DFT results

BaSrZrSnO6 (space group Pmm2), 2 + 2 superlattice
functional: GGA-PBE
average bond length from Sr to its 12 closest atoms: 2.933 Å